How well do first-principles methods describe CsMo3Se3 (P63/m)?

Lattice constant c
- calculated, GGA-PBEsol: 4.471 Å
- expt.: 4.484 Å

Density
- calculated, r²SCAN+rVV10: 6.15 g/cm³
- calculated, GGA-PBE: 5.76 g/cm³
- calculated, r²SCAN: 5.91 g/cm³
- calculated, HSE: 5.89 g/cm³
- expt.: 6.15 g/cm³ (X-ray density)

Lattice constant a
- calculated, GGA-PBEsol: 9.535 Å
- expt.: 9.51 Å
- expt.: 9.54 Å